compound & symmetry & functional & remark & calculated electronic band gap [eV] & expt. \\
\hline
RuMgPrSrO$_{6}$ & Pc & r2SCAN+rVV10 & 4f levels left out & 1.17 & - \\
copper oxide Cu$_{4}$O$_{3}$ & I4$_{1}$/amd & r2SCAN+U+rVV10 & - & 1.25 & Cu4O3 (paramelaconite, I41/amd): optical gap 1.75 eV (298 K, approximate, sputtered film, direct allowed transition assumed, Tauc plot) \\
Ni2V2O7 & P21/c & r2SCAN+U & - & 2.82 & - \\
half-Heusler BiRhZr & - & r2SCAN meta-GGA & - & 1.14 & - \\